At the r2SCAN+rVV10 level, the H_i⁰ defect in BaOsCoO6 [P312] (vs. pure elements, 27 atoms/cell) shows an E_form of -0.56 eV.